* Ta diffusion along the Σ13 (31-40)[0001] symmetric tilt grain boundary in hcp Ru: DFT (PBEsol) (remark: the same calculation in r2SCAN missed its lab check) Ta–V pair migration energy along [0001] (Ru sites) 1.94 eV, Ta–V pair migration energy along [5-720] (Ru sites) 2.25 eV